Computed values

We ran GAM on Ca2MgCoS4 in Pmm2 and found that its DOS within ~0.4 eV of EF is 0.506 states/eV per atom, its spin polarisation of the electronic states near the Fermi level is -75.99 % and its maximum site-projected spin moment is 1.912 Bohr magnetons.
We ran r2SCAN-L on Pd at the Rh position (site 4 of 4) in RhRu2 in P3m1, #156 (Pd doping level: 25%) and found that its DOS within ~0.4 eV of EF is 1.072 states/eV per atom.
We ran HSE12 on a neutral La vacancy in La2NiIn10 in I4/mmm (26-atom cell) (remark: doubtful) and found that its DOS within ~0.4 eV of EF is 0.226 states/eV per atom.
When NiSiTa in Pnma, #62 is calculated with HSE06, the DOS within ~0.4 eV of EF is 0.393 states/eV per atom.
When a neutral Sb-on-Ca antisite defect in Ca2Ni3RhSb4 in P-4m2, #115 (30 atoms/cell) is calculated with HSE06, the DOS within ~0.4 eV of EF is 0.403 states/eV per atom.
When Ni at the Cu position (next to 6 Co and 6 Cu) in AgCo2Cu2 in R3m, #160 (1 out of 14) is calculated with BEEF-vdW, the DOS within ~0.4 eV of EF is 0.897 states/eV per atom, the spin polarisation of the electronic states near the Fermi level is -67.01 %, the M_tot per cell is 23.35 Bohr magnetons and the maximum site-projected spin moment is 1.724 Bohr magnetons.
When vanadium at the Pt position (site 2 of 2) in Hf2Pt2Se3Te5 in P1, #1 (1 out of 4) is calculated with r2SCAN, the DOS within ~0.4 eV of EF is 0.257 states/eV per atom, the spin polarisation of the electronic states near the Fermi level is 33.29 %, the M_tot per cell is 1.269 Bohr magnetons and the maximum site-projected spin moment is 1.671 Bohr magnetons.
When neutral interstitial H in GeIrLa in P6_3/mmc, #194 (24 atoms/cell) is calculated with OFR2, the DOS within ~0.4 eV of EF is 0.768 states/eV per atom.
We ran HSE06 on Y substituting for Pd in Pd in Fm-3m (1 in 27) and found that its DOS within ~0.4 eV of EF is 1.180 states/eV per atom.
We ran r2SCAN+SOC on neutral interstitial C in NbSi6Ti5 in Immm, #71 (24 atoms/cell) (remark: doubtful: the average over energy may be far from the value at the Fermi level itself, and can even change the other way) and found that its DOS within ~0.4 eV of EF is 0.548 states/eV per atom.
We ran r2SCAN on Bi at the In position in Ba9In4N in P-1, #2 (1 out of 8) and found that its DOS within ~0.4 eV of EF is 0.884 states/eV per atom.
We ran r2SCAN+D3(BJ) on Sb substituting for Te in HfSTe in P-3m1 (1 in 8) and found that its DOS within ~0.4 eV of EF is 0.255 states/eV per atom.
We ran r2SCAN+SOC on Ga at the Ti position in Se4Ti3 in P6_3/m, #176 (Ga doping level: 8.33%) and found that its DOS within ~0.4 eV of EF is 0.654 states/eV per atom.
We ran SG4 on AgAu3Pd4Zn2 in Amm2, #38 and found that its DOS within ~0.4 eV of EF is 0.285 states/eV per atom and its E_mix (ref. Pd2Au2Zn and Pd2Ag2Zn, both I4/mmm) is -10.38 meV per atom.
When a neutral Mo vacancy (site 4 of 4) in TaMo7 in P4/mmm (32-atom cell) is calculated with PBEsol, the DOS within ~0.4 eV of EF is 0.595 states/eV per atom.
We ran HSE06 on Li substituting for Cu in TaCo4Cu in F-43m (1 in 4) and found that its DOS within ~0.4 eV of EF is 0.355 states/eV per atom, its spin polarisation of the electronic states near the Fermi level is -4.32 %, its M_tot per cell is 25.02 Bohr magnetons and its maximum site-projected spin moment is 1.998 Bohr magnetons.
We ran r2SCAN on Bi substituting for Fe in FeNiSnO4 in Imma (1 in 4) (remark: doubtful: the average over energy may be far from the value at the Fermi level itself, and can even change the other way) and found that its DOS within ~0.4 eV of EF is 0.169 states/eV per atom.
We ran r2SCAN+rVV10 on a neutral Fe vacancy in WFe4Zn in F-43m (24-atom cell) and found that its DOS within ~0.4 eV of EF is 0.648 states/eV per atom, its spin polarisation of the electronic states near the Fermi level is -4.29 %, its M_tot per cell is 29.06 Bohr magnetons and its maximum site-projected spin moment is 2.515 Bohr magnetons.
When Ca3PdZn8 in C2/m, #12 is calculated with optB88-vdW, the DOS within ~0.4 eV of EF is 0.418 states/eV per atom.
We ran r2SCAN on Mn at the Fe position in a sheet of FeNiTe (1 out of 8) and found that its DOS within ~0.4 eV of EF is 0.622 states/eV per atom, its spin polarisation of the electronic states near the Fermi level is -14.23 % and its maximum site-projected spin moment is 3.639 Bohr magnetons.
When Zn substituting for Al in InGaAlSb3 in Amm2 (1 in 4) is calculated with HSE12, the DOS within ~0.4 eV of EF is 0.256 states/eV per atom.
We ran HSEsol on Te at the Se position (next to 1 Nb and 2 Zr) in a sheet of NbSe6Zr2 (1 out of 18) and found that its DOS within ~0.4 eV of EF is 0.337 states/eV per atom.
We ran MS0 on B at the C position in CHf2Mg in R3m, #160 (1 out of 7) and found that its DOS within ~0.4 eV of EF is 0.621 states/eV per atom.
When La substituting for Ti (6-fold site) in Ti3C2Si in P63/mmc (16.7% La) is calculated with mBEEF, the DOS within ~0.4 eV of EF is 0.260 states/eV per atom.